First-principles data

[r2SCAN+rVV10] Ru(0001) (clean surface), reaction HfCp2Cl2 → Hf(C5H5)2Cl* + Cl* (HfCp2Cl2 = dichlorobis(cyclopentadienyl)hafnium) at a full inhibitor layer of bis(dimethylamino)dimethylsilane (bound by SiMe2(NMe2)2 → SiC6H17N2* + ½ H2; 1.9 per nm²), slab cell with a surface area of 1.57 nm² (remark: an unconfirmed saddle; its electronic state is in doubt; the inhibitors move aside, over an unknown barrier): Bader charge on the reacting Ru atom in the transition state = 0.08 e, Bader charge on the reacting Hf atom in the transition state = 1.90 e, Bader charge on the reacting Cl atom in the transition state = -0.64 e
[transition-state theory on optB88-vdW//r2SCAN+rVV10] clean TiN(100), tricarbonyl(2,3-dimethylbutadiene)ruthenium adsorbed on a full inhibitor layer of pyridine (bound by pyridine → C5H4N* + ½ H2; 4.5 per nm²), slab cell with a surface area of 1.78 nm² (remark: not checked against measurements; its electronic state is in doubt; with estimated vibrations): log10 of the rate coefficient for molecular desorption in s⁻¹ at 150 °C = 11.9
[CCSD(T)//PBE0-D3(BJ)] gas-phase reaction Hf(MeCp)2Me(OMe) + HF → Hf(MeCp)2MeF + MeOH (remark: not checked against measurements; the reactants first form a complex; the barrier from the reactants' complex may be much higher): single-step enthalpy barrier at 298 K from separated reactants = -17.7 kJ mol⁻¹
[r2SCAN+rVV10] hydrogenated amorphous silicon carbonitride (a-SiCN:H, 39 at.% H, Si36N22C28H54 cell), one HCl molecule, at one cell's bottleneck, in a ring of 9 Si, 6 C and 3 N atoms, centred 2.03 Å from the nearest atom of the undisturbed glass, closest contact H to C 1.95 Å, at the transition state (remark: the glass is a bond-switching model; for the intact gas, which may also react with the glass; the top is approximate, as no saddle converged): rigid-host harmonic ω_max of the guest = 2150 cm⁻¹, 2nd highest harmonic vibrational wavenumber of the guest in the rigid glass = 680 cm⁻¹, harmonic wavenumber ν̃ of the 3rd highest guest mode in a rigid glass matrix = 630 cm⁻¹, harmonic wavenumber ν̃ of the 4th highest guest mode in a rigid glass matrix = 230 cm⁻¹, harmonic wavenumber ν̃ of the 5th highest guest mode in a rigid glass matrix = 140 cm⁻¹
[transition-state theory on optB88-vdW//r2SCAN+rVV10] Mo(110) (clean surface), reaction [C5H7O2]* + Mo(C6H6)2 → [C5H7O2]Mo(C6H6)* + C6H6 at a full inhibitor layer of acetylacetone (enol) (bound by Hacac → C5H7O2* + ½ H2; 3.3 per nm²), less one molecule per cell,, in-plane cell area 1.54 nm², pressure of the gas 10 Pa (remark: not checked against measurements; from a constrained structure, not a true saddle; the constraint may raise the top; with estimated vibrations): common logarithm of the forward reaction rate coefficient (per second, from the adsorbed state) at 250 °C = -9.6
[r2SCAN with HSE06 band edges] 3C-SiC [F-43m], Pd interstitial (Pd_i) (remark: a lower state may be missing; less sure for a partly filled d or f shell): (+2/+1) charge transition level above the VBM = 0.45 eV, (+2/+1) charge transition level below the CBM = 1.77 eV, (+1/0) charge transition level above the VBM = 1.13 eV, (+1/0) charge transition level below the CBM = 1.09 eV
[r2SCAN+rVV10] SiH2(NHtBu)2 adsorbed on chlorinated monoclinic HfO2(-111), with 2.3 terminal Cl and 6.9 bridging Cl per nm², intact molecule, surface coverage 0.76 nm^-2: surface distortion energy = 0.01 eV, E_def(adsorbate) = 0.09 eV, adsorbate-surface interaction energy E_int at the adsorbed geometry = -0.76 eV, ΔE_c,nl on adsorption (nonlocal dispersion term) = -0.54 eV
[transition-state theory on HSE06-D3(BJ)//r2SCAN+rVV10] hydroxylated monoclinic ZrO2(-111), with 4.5 bridging OH per nm², reaction [C4H9S]* + Ru(EtCp)2 → EtCp* + [C4H9S]Ru(EtCp)* (Ru(EtCp)2 = bis(ethylcyclopentadienyl)ruthenium) at a full inhibitor layer of butanethiol (bound by BuSH + OH* → C4H9S* + H2O; 3.0 per nm²), less one molecule per cell,, 1.33 nm² cell, gas at 10 Pa (remark: not checked against measurements; from a constrained structure, not a true saddle; the product can fall back, so it assumes a further step that takes 1 s; the separated products may be too high; with estimated vibrations): log10 of the site-normalized net reaction rate in s⁻¹ at 150 °C, with competing channels neglected = -22.9, log10 of the site-normalized net reaction rate in s⁻¹ at 250 °C, with competing channels neglected = -21.0, log10 of the site-normalized net reaction rate in s⁻¹ at 350 °C, with competing channels neglected = -20.0
[HSE06 hybrid DFT] cassiterite (SnO2), substitutional Si on the Sn site (Si_Sn), μ_i = μ_i(pure element) for every species (remark: not checked against measurements): formation energy (E_F = E_g/2) = -1.64 eV, most stable charge state with the Fermi level at midgap = 0.00 e, formation energy (charge +2, Fermi level at VBM) = -2.37 eV, formation energy (charge +1, Fermi level at VBM) = -2.14 eV, formation energy (charge 0, Fermi level at VBM) = -1.64 eV
[DFT (PBEsol)] pseudomorphic Cu on Au(110) (remark: the same calculation in r2SCAN+rVV10 missed its lab check on wetting; a form with a torn or sheared substrate is lower): energy cost per film atom of growing monolayer 1 from strain-free bulk metal (negative when wetting is favoured) = 0.15 eV, surface energy change Δγ at 1 ML, with the film metal referenced to its bulk = 0.20 J m-2, average energy per atom to desorb the whole first monolayer as free atoms = 3.93 eV, burial energy per atom of the first monolayer, below the substrate's top layer = -0.01 eV
[optB88-vdW//rev-vdW-DF2] the reaction Ti(Cp)* → Ti* + (Cp)* on Al-terminated γ-TiAl(110) (remark: the same calculation in rev-vdW-DF2 missed its lab check): activation energy from the adsorbed reactant = 2.39 eV
[r2SCAN on r2SCAN+rVV10 geometries] dried a-SiO2 slab with a free OH coverage of 1.4 nm⁻² and strained Si exposed at the surface, O atom (in C3H6O; bonded to C, and to Si of the surface) of reacted acetone (inserted into a surface Si-O bond), surface coverage 0.69 nm⁻² (remark: one small patch, and a learned potential made the glass; the surface is metastable, as it has a lower form; other products may be lower): net Bader charge of the oxygen atom in the ground state = -1.41 e, Bader charge on O in the core-hole state, including the charge of the hole = -0.80 e, Bader electron gain ΔN of the adsorbate in response to core ionization (overestimates the transferred charge) = 0.25
[PBE0-D3(BJ) on r2SCAN+rVV10 geometries] vitreous Y2Si2O7, reaction Y-O + HF → Y-F + H-O of one molecule with one Y-O bond, one representative bond of length 2.19 Å between the attacked Y (bound to 7 O) and the departing O (bound to 1 Si and 2 Y, at 97° and 123° to the bond) (remark: the same calculation in r2SCAN+rVV10 missed its lab check on reaction energies; a learned potential made the glass; other bonds change too; the search is unsure in glasses with a metal; the molecule falls apart with no barrier; the attacked bond doesn't fully break): energy change on reaction, starting from the free gas and the gas-free glass (negative when favoured) = -0.38 eV
[r2SCAN+rVV10 with HSE06 band edges] 2H-MoS2 [P6_3/mmc], substitutional P on the Mo site (P_Mo) (remark: this method missed its lab check): highest stable charge state = 0.00 e, minimum stable charge q_min = -1 e
[rev-vdW-DF2//r2SCAN+rVV10] amorphous Al2O3 with 7.2 OH per nm², reaction WCl5 → WCl4* + Cl*, 1.11 nm² cell (remark: r2SCAN+rVV10 missed its lab check on barriers; a higher saddle may lie on the way; an unconfirmed saddle; includes a surface proton's move; one patch of a glass that a learned potential made; other bonds change too; the adsorbed molecule has a nearly broken bond; the slab has a lower form): activation barrier from the adsorbed state = 0.50 eV
[ωB97M-V//ωB97X-D3(BJ)] gaseous Nb(NH2)4, name: tetraamidoniobium (remark: not checked against measurements): ionization energy without geometry relaxation = 6.36 eV, IP_ad = 5.71 eV
[PBE0-D3(BJ)] gas-phase reaction In(NEt2)3 → In(NHEt)(NEt2)2 + C2H4 (remark: not checked against measurements): one-step enthalpic barrier at 298 K = 243.6 kJ mol⁻¹, molar entropy of activation for one step at 298 K and 1 bar = 5 J/(mol K)
[DFT-LDA] P42/nmc tetragonal Hf0.5Zr0.5O2, Er on 18.8% of cation sites, compensating O vacancies on 4.69% of O sites, stress-free, Hf13Zr13Er6O61 SQS supercell, one configuration (remark: not checked against measurements; the tetragonal cell is distorted, and is tetragonal only on average; nearer to cubic than to tetragonal): mean high-frequency relative permittivity = 5.17
[DFT (PBEsol)] a single Mo adatom on Cu(100) with Ir in a quarter of its top layer (remark: not checked against measurements; the adatom is metastable, as it's lower once it enters or rearranges the surface; functionals disagree on its spin; the added element's arrangement is assumed): lowest hopping diffusion barrier = 0.949 eV, adatom–surface atom exchange barrier, E_ex = 0.442 eV
[DFT (PBEsol)] non-polar orthorhombic (Pbcn) HfO2 with Al on 18.8% of the cation sites and compensating vacancies on 4.69% of the O sites, stress-free, one quasi-random Hf26Al6O61 cell (remark: not checked against measurements): short lattice constant of the pseudocubic cell = 4.859 Å, b_pc (a_pc ≤ b_pc ≤ c_pc) = 5.125 Å, longest pseudocubic axis = 5.596 Å
[PBE0-D3(BJ)//ωB97X-D3(BJ)] gaseous FeCp(NH2), name: amido(cyclopentadienyl)iron (remark: not checked against measurements): ionization energy without geometry relaxation = 7.37 eV, electron affinity (vertical) = 0.28 eV, adiabatic electron affinity (EA_a) = 0.41 eV, first VDE of the corresponding monoanion = 0.53 eV
[rev-vdW-DF2] Zn(C2H5) on the (110) surface of tungsten: net QTAIM charge on the adsorbate = -0.01 e, work-function difference between the surface with and without the adsorbate, one adsorbate per 1.14 nm² = -0.10 eV, largest harmonic frequency of the adsorbed species = 2995 cm⁻¹
[rev-vdW-DF2] reaction Mo((CH3)3CN)(N(CH3)2)2* → Mo(N(CH3)2)2* + (CH3)3CN* on Si-terminated Mo3Si(110) (remark: this method puts whole depositions too far uphill): surface reaction energy ΔE, each adsorbate in its own cell = -0.66 eV
[DFT-LDA] Sr-site-substituted SrTiO3 in the perovskite structure (1 Ba per 4 f.u.), (001) film at 0% biaxial strain, space group Pm, pseudocubic axes a ≤ b, single domain at 0 K and fixed strain (remark: the same calculation in r2SCAN+rVV10 missed its lab check; a very soft mode makes the permittivity uncertain normal to the film; functionals disagree over twofold along one direction; for one orientation of the dopants; the cell is polar, so this may be a frozen ferroelectric's response; its symmetry isn't settled; omits the quantum motion that keeps real SrTiO3 non-polar): smallest eigenvalue of the static dielectric tensor = 261, principal static dielectric constant ε_2 (ε_1 ≤ ε_2 ≤ ε_3) = 490, highest principal value of the static permittivity tensor = 600